First-principles data

Task: estimate the DFT-PBEsol result for the TiTaSi4 (010) surface in Amm2 (5.3 Å thick film).
Answer: average nearest-neighbor distance ⟨dNN⟩ 2.486 Å, film thickness (nucleus to nucleus) 3.826 Å and shortest interatomic distance 2.386 Å